DFT results

- rock-salt BaO with 1 Ca for Ba in 16 formula units, stress-free: LDA (remark: not checked against measurements) E − E(0.937 rock-salt BaO + 0.063 rock-salt CaO) 45.7 meV per formula unit